Formula	Symmetry	Theory	Result
Rh2VIn	P4/mmm, no. 123	r²SCAN	dNN(Rh–V) 2.60 Å; dNN(Rh–In) 2.84 Å
La4CuGe3	Pmm2, no. 25	r²SCAN	dNN(Cu–Ge) 2.54 Å; first-neighbor distance r(Ge–Ge) 2.70 Å; dNN(La–Cu) 3.15 Å; dNN(La–Ge) 3.16 Å
BaIrZn2Ga	P4/mmm, no. 123	r²SCAN	dNN(Ir–Ga) 2.38 Å; dNN(Ir–Zn) 2.45 Å; dNN(Ba–Zn) 3.42 Å
Y2CrO5	Pnma, no. 62	r2SCAN+U	dNN(Cr–O) 1.73 Å; dNN(Y–O) 2.24 Å